{"compound": "NiPd4Ti3Si8", "space_group": "Pm", "system": "-1.5% [100] uniaxial strain", "method": "RPBE", "near-Fermi-level density of states (DOS, window half-width ≈ 0.4 eV) [states/eV per atom]": 0.434}
{"compound": "NiCoFe6", "space_group": "P4/mmm", "method": "EAM (force field)", "volume [Å³ per atom]": 12}